First-principles data

compound & space group & theory & ρ [g/cm^3] & energy relative to the most stable decomposition products [meV/atom] & E$_{coh}$ [eV per atom] & electronic density of states at the Fermi level N(E$_F$) [per eV per atom] \\
\hline
W2Re3C & P-6m2 & DFT-r2SCAN & 19.12 & 145 & 7.62 & 0.83 \\
TaCo2As3 & Pnma & r2SCAN+rVV10 & 9.91 & 189 & 4.79 & 0.50 \\
Sc$_2$IrO$_5$ & Cmcm & DFT-r2SCAN & 5.83 & 181 & 6.26 & 0.20 \\
Zr$_3$Cu$_5$ & Cmcm & DFT-r2SCAN & 7.70 & 79 & 4.67 & 0.89 \\